Relaxed structures from a DFT study of the aqueous oxidation of the Si-H bond of Si-H on the dimer of a nine-atom cage cut from Si(100) and capped with H (a cluster model of silicon) by peracetic acid with HF; 3 further explicit waters, its parts already together

They can include metastable forms and fragments. Learned potentials proposed many of the starting structures.

The reactants' complex (2 C, 1 F, 25 H, 6 O and 9 Si atoms, singlet), relaxed in B3LYP-D4 in a continuum of water:
43
pbc="F F F"
Si -3.246 -0.927 3.026
Si -3.2 0.794 1.421
Si -2.165 0 -0.533
Si 0.009 -0.42 0.256
Si -0.146 -2.484 1.371
Si -1.103 -1.821 3.412
Si 0.363 -0.076 3.976
Si 0.36 1.173 1.982
H 1.582 2.002 1.796
Si -1.632 2.419 2.068
O 2.671 0.766 -2.877
O 2.542 1.849 -1.951
C 1.334 2.441 -2.017
C 1.273 3.629 -1.107
O 0.438 2.058 -2.742
F 2.121 -3.263 -1.635
O 3.72 -1.086 -1.359
O -0.128 -0.427 -3.891
O -0.036 -2.708 -2.525
H -4.158 -2.01 2.56
H -3.797 -0.398 4.306
H -4.572 1.335 1.205
H -2.804 -1.227 -1.08
H -2.196 1.053 -1.583
H 1.049 -0.381 -0.798
H -0.969 -3.47 0.622
H 1.194 -3.083 1.621
H -1.171 -2.905 4.432
H -0.087 0.732 5.142
H 1.713 -0.626 4.284
H -1.629 3.539 1.086
H -1.883 2.986 3.421
H 3.171 -1.898 -1.441
H 0.315 3.611 -0.571
H 2.11 3.65 -0.399
H 1.3 4.536 -1.732
H 1.198 -3.019 -2.031
H 4.605 -1.342 -1.66
H 3.084 0.055 -2.282
H 0.195 0.395 -3.46
H -1.048 -0.236 -4.13
H -0.052 -1.837 -3.021
H -0.327 -3.382 -3.16

The products' complex (2 C, 1 F, 25 H, 6 O and 9 Si atoms, singlet), relaxed in B3LYP-D4 in a continuum of water:
43
pbc="F F F"
Si 4.128 0.16 0.011
Si 2.71 -1.618 -0.594
Si 2.257 -1.508 -2.895
Si 1.105 0.538 -3.015
Si 2.776 2.192 -2.947
Si 3.247 2.24 -0.647
Si 1.067 2.479 0.206
Si -0.033 0.732 -0.935
H -2.302 0.984 -0.472
Si 0.557 -1.217 0.259
O -1.663 0.936 -1.237
O -1.753 1.177 2.555
C -1.489 0.19 3.384
C -0.422 0.518 4.388
O -2.056 -0.902 3.335
F -3.402 0.881 0.696
O -2.927 -1.23 -2.358
O -4.183 -1.296 -0.096
O -2.94 -2.799 1.564
H 5.464 -0.033 -0.619
H 4.323 0.152 1.489
H 3.297 -2.915 -0.153
H 3.473 -1.524 -3.752
H 1.387 -2.65 -3.294
H 0.189 0.651 -4.183
H 2.255 3.516 -3.385
H 3.95 1.847 -3.795
H 4.168 3.339 -0.241
H 0.526 3.815 -0.17
H 1.005 2.344 1.685
H 0.55 -1.027 1.733
H -0.337 -2.363 -0.071
H -3.701 -1.964 0.518
H -0.668 1.46 4.902
H -0.308 -0.296 5.113
H 0.527 0.675 3.851
H -3.907 -0.357 0.267
H -3.475 -1.012 -3.129
H -2.457 0.955 1.852
H -2.439 -0.401 -2.134
H -3.753 -1.356 -1.019
H -2.591 -2.113 2.18
H -2.156 -3.198 1.155

An intermediate (2 C, 1 F, 25 H, 6 O and 9 Si atoms, singlet), relaxed in B3LYP-D4 in a continuum of water:
43
pbc="F F F"
Si -3.552 0.367 3.312
Si -3.057 1.713 1.448
Si -2.727 0.238 -0.345
Si -0.693 -0.795 0.25
Si -1.399 -2.437 1.774
Si -1.799 -1.146 3.691
Si 0.203 0.072 3.62
Si 0.541 0.939 1.329
H 2.026 0.985 1.546
Si -0.944 2.735 1.664
O 1.268 1.615 -0.385
O 0.291 1.909 -1.414
C 0.532 1.286 -2.553
C -0.453 1.615 -3.627
O 1.476 0.509 -2.702
F 4.07 -1.921 -3.194
O 3.331 -0.485 -1.162
O 2.356 -1.115 -4.643
O 2.702 -1.986 0.803
H -4.847 -0.335 3.078
H -3.737 1.219 4.523
H -4.162 2.691 1.218
H -3.846 -0.741 -0.469
H -2.642 0.975 -1.635
H -0.033 -1.376 -0.953
H -2.574 -3.194 1.257
H -0.328 -3.433 2.068
H -2.085 -1.974 4.901
H 0.239 1.077 4.733
H 1.287 -0.909 3.972
H -0.852 3.844 0.669
H -0.796 3.357 3.011
H 3.68 -1.08 -1.889
H -1.003 0.695 -3.88
H -1.158 2.392 -3.311
H 0.1 1.939 -4.522
H 3.32 -1.608 -3.866
H 3.051 -1.074 -0.361
H 2.53 -0.005 -1.553
H 1.71 -1.803 -4.872
H 1.88 -0.475 -4.052
H 3.312 -2.741 0.858
H 2.777 -1.54 1.663

The products' complex (2 C, 1 F, 25 H, 6 O and 9 Si atoms, singlet), relaxed in B3LYP-D4 in a continuum of water:
43
pbc="F F F"
Si 1.481 3.845 -2.477
Si -0.698 3.915 -1.595
Si -0.639 3.387 0.693
Si 0.141 1.168 0.625
Si 2.461 1.366 0.295
Si 2.537 1.794 -2.014
Si 1.206 0.014 -2.783
Si -0.695 0.291 -1.428
H -2.254 -1.141 -0.564
Si -1.916 2.067 -2.384
O -1.549 -1.142 -1.264
O 1.356 -2.41 1.313
C 1.233 -2.093 2.497
C 2.339 -1.456 3.287
O 0.12 -2.256 3.18
F -1.602 -5.03 0.117
O -2.039 -3.186 2.121
O -0.12 -3.373 -0.72
O -3.312 -1.091 0.778
H 1.425 4.054 -3.951
H 2.288 4.954 -1.895
H -1.338 5.226 -1.899
H -2.015 3.465 1.259
H 0.244 4.278 1.492
H -0.25 0.367 1.815
H 3.184 0.1 0.586
H 3.059 2.449 1.122
H 3.913 1.784 -2.585
H 0.89 0.081 -4.235
H 1.891 -1.279 -2.504
H -1.991 1.985 -3.868
H -3.305 2.116 -1.845
H -0.666 -2.591 -0.993
H 2.386 -1.88 4.3
H 2.114 -0.381 3.386
H 3.299 -1.573 2.77
H -1.945 -3.903 1.459
H -2.52 -2.465 1.657
H -0.66 -2.645 2.645
H 0.393 -3.048 0.065
H -0.937 -4.31 -0.285
H -4.253 -1.202 0.567
H -3.257 -0.249 1.26
